{"compound": "YRu2B2", "space_group": "P6222, no. 180", "method": "r2SCAN", "volumetric mass density [g/cm³]": 7.21, "energy above the convex hull of competing phases [meV per atom]": 78, "energy of cohesion [eV/atom]": 6.36, "total DOS at the Fermi energy [per eV per atom]": 0.43}
{"compound": "InTeI", "space_group": "P3m1, no. 156", "experimental value": "InTeI (monoclinic, P21/c): density = 5.07 g/cm³ (experimental density, not X-ray)", "method": "r²SCAN+rVV10", "volumetric mass density [g/cm³]": 5.16, "energy above the convex hull of competing phases [meV per atom]": 23, "energy of cohesion [eV/atom]": 2.71}